Crystal  Symmetry  Theory  Remark  Result
CsFeScS3  Cmcm  hybrid DFT (HSE06)  -  theoretical band gap 1.81 eV
Zn4RuY  No. 216  DFT (r2SCAN)  metallic, and in good metals electrons carry most of the heat  bulk over shear modulus 1.90; longitudinal sound speed 5.05 km/s; transverse sound speed 2.81 km/s; mean sound speed 3.13 km/s; Debye temperature 374 K; minimum lattice thermal conductivity 0.96 W/(m K)
PaKRb2Se4  No. 10  r2SCAN+rVV10  -  electron mass (along b) 2.8 m_e
C7H14Cl2N6OS2  No. 2  r2SCAN+rVV10  -  electrons per atom (filled shells, C 2p) 2.5; band centre from the valence band top (filled shells, C 2p) -5.51 eV; electrons per atom (filled shells, H 1s) 0.6; band centre from the valence band top (filled shells, H 1s) -6.94 eV; electrons per atom (filled shells, O 2p) 4.8; band centre from the valence band top (filled shells, O 2p) -3.98 eV
α-V3S  -  DFT (r2SCAN)  -  colour CIELAB (L*) 83; colour CIELAB (a*) 0.00; colour CIELAB (b*) 2; colour CIELAB (C*) 2
Sn2TiCsCl8  No. 2  r2SCAN+U+rVV10  -  electron mass within layers 16 m_e; electron density of states mass 6.4 m_e; effective density of conduction states at 300 K 4e+20 per cm³; distance to the next conduction band of its spin 0.01 eV; distance to the conduction bottom of the other spin 0.57 eV; hole mass 5.6 m_e
Ir6YB5  No. 12  DFT (r2SCAN)  -  reflectance (450 nm) 49 %; reflectance (550 nm) 51 %; reflectance (633 nm) 52 %; reflectance (650 nm) 52 %
Bi2YLi3Se6  No. 12  DFT (r2SCAN)  -  mean Bader basin volume (Li) 4.2 Å³; mean Bader basin volume (Y) 15.3 Å³; mean Bader basin volume (Bi) 22.9 Å³; mean Bader basin volume (Se) 35.8 Å³
Ca4Pt3Ag  Pmm2  DFT (r2SCAN)  -  colour CIELAB (L*) 75; colour CIELAB (a*) 4; colour CIELAB (b*) 0.00; colour CIELAB (C*) 4
Bi2Se2ICl  No. 156  r2SCAN+rVV10  -  nearest neighbours (Bi–Se) 2.84 Å; nearest neighbours (Bi–Cl) 2.93 Å; nearest neighbours (Bi–I) 3.24 Å
PdAgCsBr6  No. 149  r2SCAN+rVV10  -  energy above hull 107 meV/atom; cohesive energy 2.60 eV/atom; density 4.18 g/cm³
BeAgKCl4  No. 11  r2SCAN+rVV10  -  distance to the next valence band 0.00 eV
Sc2YSe4  No. 63  DFT (r2SCAN)  -  absorption of a small sphere in water (400 to 700 nm) 2.3 μm²/μm³; absorption of a small sphere in water (700 to 1350 nm) 10 μm²/μm³
gamma-chlorpropamide (C10H13ClN2O3S)  -  r2SCAN+rVV10  -  quadrupole coupling size (Cl) 68.7 MHz; highest NQR line (Cl) 34.4 MHz
Sr2HfO4  Pbam  DFT (r2SCAN)  -  nearest neighbours (Hf–O) 2.06 Å; nearest neighbours (Sr–O) 2.48 Å
Os2DyK3O9  No. 164  DFT (r2SCAN)  -  mean Bader basin volume (K) 16.1 Å³; mean Bader basin volume (Dy) 13.0 Å³; mean Bader basin volume (Os) 10.0 Å³; mean Bader basin volume (O) 12.7 Å³